- substitutional Pt on the Ta site in amorphous Ni50Ta50, averaged over sites: r²SCAN (remark: a learned potential made the glass) net Bader charge of Pt -1.42 e, Bader volume of Pt 20.1 Å^3, μ(Pt) 0 μ_B, minimum interatomic distance to Pt 2.50 angstrom
- isolated Pt atom on free-standing monolayer 1H-MoS2 stretched biaxially by 2%, with two closest-spaced S vacancies on opposite faces, at its adsorption site: r2SCAN+rVV10 net Bader charge of Pt -0.42 e, Hirshfeld spin population of Pt, N↑ − N↓ 0.00 μ_B, total magnetization 0.0 μ_B, d_min(Pt–Mo) 2.61 angstrom
- an extra Pt atom in amorphous Ru72B28, relaxed from the largest voids, mean over sites: r²SCAN (remark: a learned potential made the glass) q_Bader(Pt) at the lowest-barrier saddle point -0.54 e, Pt Bader volume in the transition state for the lowest-barrier migration hop 16.1 Å^3, magnetic moment of Pt at the saddle point of the jump with the lowest migration barrier 0 μ_B, nearest-neighbour distance of Pt at the saddle point of the lowest-barrier hop 2.17 angstrom
- bare Pt(111), surface Pt atom (bonded to 9 Pt, and to Si of the adsorbate; 0.2 Å above the adsorbate-free surface's top heavy atom) beside the adsorbed product of the step SiH2Cl2 → SiH2Cl* + Cl*, coverage 0.94 per nm²: r2SCAN on r2SCAN+rVV10 geometries (remark: the program warned about the relaxation's electronic state; the product may have lower forms) ground-state Bader charge of Pt -0.62 e, Q_Bader of Pt (final state, incl. core-hole charge) -0.50 e
- clean Si(100)-p(2×2) surface with asymmetric dimers, Pt atom (bonded to 5 C, and to Si of the surface) of intact adsorbed Pt(MeCp)Me3, at a coverage of 0.85/nm²: r2SCAN on r2SCAN+rVV10 geometries (remark: partly dissociated, with a bond stretched by over 18%; at best metastable, as a reacted form is lower) ground-state Bader charge of Pt -0.08 e, Q_Bader of Pt (final state, incl. core-hole charge) 0.02 e, adsorbate Bader electron gain in the core-hole state (overstates charge transfer) 0.31
- cubic ruthenium monosilicide (RuSi) in Pm-3m, cubic, vacancy-assisted Pt migration, replacing silicon, with a silicon-site vacancy as its partner: r²SCAN platinum Bader net charge in the minimum-energy state -0.52 e, magnetic moment of the platinum atom in the minimum-energy configuration 0 μ_B, relaxation volume Ω_rel of the lowest-energy state -0.5 Å^3, shortest Pt-Ru distance in the lowest-energy state 2.59 angstrom, shortest Pt-Si distance in the lowest-energy state 2.89 angstrom
- cubic hafnium(IV) carbide (HfC) in Fm-3m, cubic, vacancy-assisted Pt migration, replacing hafnium, with a hafnium-site vacancy as its partner: r²SCAN Bader atomic charge of platinum in the transition-state configuration -0.13 e, magnetic moment of Pt at the transition state 0 μ_B, saddle-point relaxation volume -2.4 Å^3, minimum Pt-C distance at the transition state 2.29 angstrom